First-principles data

Crystal, Space group, Case, Theory, Result
AlSb, F-43m, +2% uniaxial strain along [110], DFT (PBEsol), "E_strained − E_unstrained 2.721 meV atom⁻¹; uniaxial stress (+ tensile, − compressive) 1.492 GPa"
MgGa2GeN4, I-42m, -0.5% uniaxial strain along [001], DFT (PBEsol), "E_strained − E_unstrained 0.121 meV atom⁻¹; uniaxial stress (+ tensile, − compressive) -0.606 GPa"
chalcopyrite ZnGeP2, I-42d, -1% biaxial strain in the (001) plane, DFT (r2SCAN), E_strained − E_unstrained 1.789 meV atom⁻¹; average in-plane stress (tensile positive) -1.462 GPa
CdBe7S5Se3, P3m1, +0.5% biaxial strain in the (0001) plane, SevenNet-0 (machine-learned potential), E_strained − E_unstrained 0.364 meV atom⁻¹; average in-plane stress (tensile positive) 0.682 GPa
K2NaInI4, P2/m, -0.75% uniaxial strain along [010], DFT (PBEsol), "E_strained − E_unstrained 0.083 meV atom⁻¹; uniaxial stress (+ tensile, − compressive) -0.089 GPa"
PdNiGe, P4/nmm, "+1.5% biaxial strain in the (110) plane, other dimensions held", PET-OMAD-S (machine-learned potential), E_strained − E_unstrained 7.301 meV atom⁻¹; average in-plane stress (tensile positive) 5.657 GPa
CaMg5As4, P-3m1, -3% biaxial strain in the (10-10) plane, optB88-vdW, E_strained − E_unstrained 12.77 meV atom⁻¹; average in-plane stress (tensile positive) -3.216 GPa
half-Heusler LiZnAs, -, +1% uniaxial strain along [110], SevenNet-l3i5 (machine-learned potential), "E_strained − E_unstrained 0.442 meV atom⁻¹; uniaxial stress (+ tensile, − compressive) 0.798 GPa"
ordered In0.25Al0.75N, P3m1, "+3% uniaxial strain along [0001], other dimensions held", DFT (r2SCAN), "E_strained − E_unstrained 11.74 meV atom⁻¹; uniaxial stress (+ tensile, − compressive) 10.91 GPa"
FrCs4HBr4, I4/m, -1.5% uniaxial strain along [100], DFT (r2SCAN), "E_strained − E_unstrained 0.538 meV atom⁻¹; uniaxial stress (+ tensile, − compressive) -0.245 GPa"
CV2, P-3m1, +5.4% shear strain between [0001] and [1-100], MACE-MPA-0 (machine-learned potential), E_strained − E_unstrained 4.771 meV atom⁻¹; shear stress σ_s 2.308 GPa
MoN2, P63/mmc, +1.6% uniaxial strain along [1-100], DFT (r2SCAN), "E_strained − E_unstrained 3.203 meV atom⁻¹; uniaxial stress (+ tensile, − compressive) 7.064 GPa"
ordered Ga0.25Al0.75As0.25Sb0.75, P3m1, "+2.4% uniaxial strain along [0001], other dimensions held", DFT (r2SCAN), "E_strained − E_unstrained 6.138 meV atom⁻¹; uniaxial stress (+ tensile, − compressive) 2.887 GPa"
AuInTe2, P1, +0.8% biaxial strain in the (001) plane, DFT (PBEsol), E_strained − E_unstrained 0.687 meV atom⁻¹; average in-plane stress (tensile positive) 0.456 GPa
gahnite (ZnAl2O4), -, -1.5% uniaxial strain along [111], mBEEF, "E_strained − E_unstrained 2.522 meV atom⁻¹; uniaxial stress (+ tensile, − compressive) -5.414 GPa"
Ag4Au2TaNbS8, P-4m2, -1% biaxial strain in the (001) plane, DFT (r2SCAN), E_strained − E_unstrained 1.046 meV atom⁻¹; average in-plane stress (tensile positive) -0.630 GPa
ordered Ge0.25Si0.75, R-3, -0.5% biaxial strain in the (0001) plane, DFT (r2SCAN), E_strained − E_unstrained 0.613 meV atom⁻¹; average in-plane stress (tensile positive) -1.036 GPa
In3AlSe6, R3, +1.5% biaxial strain in the (0001) plane, DFT (r2SCAN), E_strained − E_unstrained 4.633 meV atom⁻¹; average in-plane stress (tensile positive) 1.974 GPa
NbAsS, Immm, -3% uniaxial strain along [001], SevenNet-0 (machine-learned potential), "E_strained − E_unstrained 4.602 meV atom⁻¹; uniaxial stress (+ tensile, − compressive) -2.864 GPa"
scheelite-type LuVO4, I41/a, +4.5% shear strain between [100] and [001], PET-OMat-S (machine-learned potential), E_strained − E_unstrained 3.826 meV atom⁻¹; shear stress σ_s 2.346 GPa
hafnon (HfSiO4), -, -2% biaxial strain in the (110) plane, DFT (PBEsol), E_strained − E_unstrained 9.346 meV atom⁻¹; average in-plane stress (tensile positive) -7.033 GPa
Mg2Cd2HgTe5, Imm2, -1.6% biaxial strain in the (100) plane, MACE-MPA-0 (machine-learned potential), E_strained − E_unstrained 3.252 meV atom⁻¹; average in-plane stress (tensile positive) -0.903 GPa
open-framework Si (Si24), -, -1.6% uniaxial strain along [010], spline MEAM (force field), "E_strained − E_unstrained 3.789 meV atom⁻¹; uniaxial stress (+ tensile, − compressive) -3.533 GPa"
ordered CdS0.6Se0.4, I-4m2, -2% uniaxial strain along [001], DFT (r2SCAN), "E_strained − E_unstrained 0.795 meV atom⁻¹; uniaxial stress (+ tensile, − compressive) -0.460 GPa"
Ga2AlN3, P3m1, "+3% uniaxial strain along [0001], other dimensions held", rVV10, "E_strained − E_unstrained 11.54 meV atom⁻¹; uniaxial stress (+ tensile, − compressive) 10.59 GPa"
SrMgAgSn2, I-4m2, -1.5% uniaxial strain along [001], SevenNet-l3i5 (machine-learned potential), "E_strained − E_unstrained 0.652 meV atom⁻¹; uniaxial stress (+ tensile, − compressive) -0.527 GPa"
Be4SO3, Amm2, +1% biaxial strain in the (001) plane, SevenNet-0 (machine-learned potential), E_strained − E_unstrained 1.892 meV atom⁻¹; average in-plane stress (tensile positive) 3.397 GPa
K2Li4BiSb, Pmm2, -0.75% uniaxial strain along [001], MACE-MPA-0 (machine-learned potential), "E_strained − E_unstrained 0.068 meV atom⁻¹; uniaxial stress (+ tensile, − compressive) -0.101 GPa"
ordered Si0.5Sn0.25Ge0.25, Cc, +2% uniaxial strain along [001], DFT (PBEsol), "E_strained − E_unstrained 3.474 meV atom⁻¹; uniaxial stress (+ tensile, − compressive) 2.340 GPa"
α-Bi2SeO5, -, -0.8% biaxial strain in the (100) plane, PET-OMat-S+D3(BJ) (machine-learned potential), E_strained − E_unstrained 0.796 meV atom⁻¹; average in-plane stress (tensile positive) -0.980 GPa
Ca6Se3O2, C2/m, -0.5% biaxial strain in the (001) plane, DFT (PBEsol), E_strained − E_unstrained 0.412 meV atom⁻¹; average in-plane stress (tensile positive) -0.578 GPa
CsRbSn2O3, R-3m, -2.4% biaxial strain in the (10-10) plane, SCAN+rVV10, E_strained − E_unstrained 6.371 meV atom⁻¹; average in-plane stress (tensile positive) -1.654 GPa